Simulation summary

Q: What does r2SCAN give for ScZr2Cu (I4/mmm)?
A: The field gradient Vzz (Sc) is -0.05 ×10²¹ V/m², the field gradient's asymmetry (Sc) is 0.00, the quadrupole coupling size (Sc) is 0.270 MHz, the highest NQR line (Sc) is 0.058 MHz, the field gradient Vzz (Cu) is -2.17 ×10²¹ V/m² and the field gradient's asymmetry (Cu) is 0.00.

Task: estimate the r2SCAN result for Li2CrO4·2H2O (P2_12_12_1).
Answer: field gradient Vzz (Cr) -0.74 ×10²¹ V/m², field gradient's asymmetry (Cr) 0.88, quadrupole coupling size (Cr) 2.68 MHz and highest NQR line (Cr) 1.51 MHz

Task: estimate the r2SCAN result for Sc2CuIn8 (P4/mmm).
Answer: field gradient Vzz (Sc) -0.23 ×10²¹ V/m², field gradient's asymmetry (Sc) 0.00, quadrupole coupling size (Sc) 1.22 MHz, highest NQR line (Sc) 0.262 MHz, field gradient Vzz (Cu) 0.87 ×10²¹ V/m² and field gradient's asymmetry (Cu) 0.00

Q: What does r²SCAN+U give for NaNiCo3O8 (C2/m)?
A: The field gradient Vzz (Na) is -0.91 ×10²¹ V/m², the field gradient's asymmetry (Na) is 0.26, the quadrupole coupling size (Na) is 2.30 MHz, the highest NQR line (Na) is 1.16 MHz, the field gradient Vzz (Ni) is -1.50 ×10²¹ V/m² and the field gradient's asymmetry (Ni) is 0.01.